Calculated properties

- gaseous SnH2Ph, name: dihydrido(phenyl)tin: ωB97M-V without VV10//ωB97X-D3(BJ) (remark: not checked against measurements) static isotropic electronic polarizability α_iso 17.5 Å3
- gaseous AlMe2(CH2SiMe3), name: dimethyl(trimethylsilylmethyl)aluminium: ωB97M-V without VV10//ωB97X-D3(BJ) (remark: not checked against measurements) static isotropic electronic polarizability α_iso 18.9 Å3